Compound  Space group  Method  Average distance between In and its 6 nearest neighbours [Å]  Average distance between Al and its 6 nearest neighbours [Å]
YSc4Al2InN8  Pm, monoclinic  PBEsol  2.306  2.152